Formula	Space group	System	Functional	Formation energy [eV]
trigonal Sc3Ru2In3	P31m, #157	Ru(Sc) (q = 0) center, relative to the pure elements, supercell of 24 atoms	r2SCAN	2.00